First-principles data

Q: What does r2SCAN+rVV10 give for Be7HgTe8 (Pm, monoclinic)?
A: The theoretical density is 5.58 g cm⁻³, the decomposition energy (negative if stable) is 42 meV per atom and the cohesive energy (E_coh) is 3.37 eV per atom.